C replacing Si near the interface between nitrided SiO2 and the 4H-SiC(11-20) substrate (depth 0.9 Å in 4H-SiC, interface 1) was studied in HISS (remark: one site in one model; the same calculation in HSE06 missed its lab check), where its ε(+1/0) − E_VBM, 4H-SiC equals 0.33 eV and its ε(0/-1) − E_VBM, 4H-SiC equals 3.66 eV.